Formula	Space group	System	Method	Result
rubidium sodium rhenium oxide Rb2Na3ReO6	C2/m	vacant rubidium site, in the growth that favours it most	r2SCAN with HSE06 band edges	E_form at the VBM (q = +3) -0.80 eV; E_form at the VBM (q = +2) -0.41 eV; E_form at the VBM (q = +1) 0.38 eV; E_form at the VBM (q = 0) 1.17 eV; E_form at the VBM (q = -1) 2.70 eV
lanthanum yttrium oxide LaY7O12	C2/c	nickel-for-yttrium substitution, site 8f at 0.22 0.25 0.72, in the growth that favours it most	r2SCAN with HSE06 band edges	E_form at the VBM (q = -3) 13.04 eV
PtS2 (platinum disulfide)	R-3m	hydrogen at an interstitial site, in the growth that favours it most	r2SCAN+rVV10 with HSE06 band edges	E_form at the VBM (q = +1) 0.07 eV; E_form at the VBM (q = 0) 1.46 eV; E_form at the VBM (q = -1) 3.08 eV
SrAu2S2	I41/amd	Au vacancy, in the growth that favours it most	r2SCAN+rVV10 with HSE06 band edges	E_form at the VBM (q = +1) 0.63 eV; E_form at the VBM (q = -1) 1.51 eV
Cu2SiSeS2	Imm2	aluminum-for-silicon substitution, in the growth that favours it most	r2SCAN with HSE06 band edges	E_form at the VBM (q = 0) 0.85 eV; E_form at the VBM (q = -1) 0.91 eV
silver zinc indium selenide AgZnInSe3	Cm	silver-on-zinc antisite defect, in the growth that favours it most	r2SCAN+rVV10 with HSE06 band edges	E_form at the VBM (q = +1) 1.28 eV; E_form at the VBM (q = 0) 0.47 eV; E_form at the VBM (q = -1) 0.73 eV
Sb8Se3S9	P-1	tellurium-for-antimony substitution, site 2i at 0.05 0.47 0.35, in the growth that favours it most	r2SCAN+rVV10 with HSE06 band edges	E_form at the VBM (q = +1) -0.40 eV; E_form at the VBM (q = 0) 0.94 eV; E_form at the VBM (q = -1) 1.50 eV
CdI2-type hafnium diselenide	-	nitrogen-for-selenium substitution, in the growth that favours it most	r2SCAN+rVV10 with HSE06 band edges	E_form at the VBM (q = 0) 1.20 eV; E_form at the VBM (q = -1) 1.21 eV